Calculated properties

TASK on r2SCAN geometries run on bulk GaAs (F-43m) in which 3.7% of the gallium sites are occupied by zinc (impurity density 8.1×10²⁰ cm⁻³), periodic dopants in the neutral charge state, lattice vectors of the r2SCAN-relaxed undoped host, spin-orbit effects omitted (remark: not checked against measurements) finished: penetration of the Fermi level into the valence band = 0.259 eV, CBM position above EF = 1.763 eV
LAK on r2SCAN geometries run on bulk SiGe (F-43m) in which 3.12% of the silicon sites are occupied by indium (impurity density 7.3×10²⁰ cm⁻³), ordered alloy, periodically repeated neutral dopants, lattice constants fixed at the undoped r2SCAN values, no SOC (remark: not checked against measurements) finished: penetration of the Fermi level into the valence band = 0.257 eV, CBM position above EF = 1.229 eV
r²SCAN run on hexagonal SiC (4H, P6₃mc) with 3.0×10²¹ Al atoms/cm³ occupying 6.25% of the Si positions, periodically repeated neutral dopants, h site coordinated by 4 C, r2SCAN lattice constants of the pristine host, site symmetry 3m, no SOC (remark: not checked against measurements; another form is close in energy, and other methods may prefer it; the Fermi level is uncertain) finished: penetration of the Fermi level into the valence band = 0.267 eV, CBM position above EF = 2.792 eV
r²SCAN run on InAs (F-43m) with Mg on 1.56% of the In sites (2.8×10²⁰ cm⁻³), periodic array of neutral dopants, at the undoped r2SCAN+rVV10 lattice, no spin-orbit coupling (remark: not checked against measurements) finished: rigid-band EV − EF of the undoped host at the same hole density = 0.115 eV, DOS at the Fermi level in the rigid-band approximation (undoped host, same hole density) = 3.7e+21 per eV per cm³
LAK on r2SCAN+rVV10 geometries run on Ta-doped 2H-WSe2 (P63/mmc, 12.5% of W sites substituted, 2.0×10²¹ cm⁻³), layered bulk, neutral dopants in a periodic supercell, undoped r2SCAN+rVV10 lattice parameters, without SOC (remark: not checked against measurements; the sampled k-points may miss some valleys) finished: depth of the Fermi level below the VBM (pristine host, same hole density, compensating jellium) = 0.478 eV
LAK on r2SCAN geometries run on bulk SiGe (F-43m) in which 1.56% of the germanium sites are occupied by aluminum (impurity density 3.7×10²⁰ cm⁻³), ordered alloy, periodically repeated neutral dopants, lattice constants fixed at the undoped r2SCAN values, no SOC (remark: not checked against measurements) finished: rigid-band EV − EF of the undoped host at the same hole density = 0.187 eV, DOS at the Fermi level in the rigid-band approximation (undoped host, same hole density) = 3.1e+21 per eV per cm³
HSE06 on r2SCAN geometries run on InAs (F-43m) with Cd on 3.12% of the In sites (5.6×10²⁰ cm⁻³), periodic array of neutral dopants, at the undoped r2SCAN+rVV10 lattice, no spin-orbit coupling (remark: not checked against measurements) finished: penetration of the Fermi level into the valence band = 0.187 eV, CBM position above EF = 0.553 eV
LAK on r2SCAN geometries run on GaN (space group P63mc) with 2.08% Mg occupancy of the Ga sites (9.2×10²⁰ Mg atoms per cm³), periodic dopants in the neutral charge state, lattice vectors of the r2SCAN-relaxed undoped host, spin-orbit effects omitted (remark: not checked against measurements) finished: rigid-band EV − EF of the undoped host at the same hole density = 0.133 eV, DOS at the Fermi level in the rigid-band approximation (undoped host, same hole density) = 1.1e+22 per eV per cm³
LAK on r2SCAN+rVV10 geometries run on arsenic-doped 2H-WSe2 (P63/mmc) at a doping level of 6.7×10²⁰ atoms/cm³ (2.08% Se-site substitution), layered bulk, neutral dopants in a periodic supercell, undoped r2SCAN+rVV10 lattice parameters, without SOC (remark: not checked against measurements; the sampled k-points may miss some valleys) finished: penetration of the Fermi level into the valence band = 0.279 eV, CBM position above EF = 1.425 eV
r²SCAN run on Si3Ge (space group P-4m2) in which In replaces 1.56% of the Ge atoms (1.9×10²⁰ cm⁻³), ordered alloy, periodically repeated neutral dopants, lattice constants fixed at the undoped r2SCAN values, no SOC (remark: not checked against measurements) finished: depth of the Fermi level below the VBM (pristine host, same hole density, compensating jellium) = 0.124 eV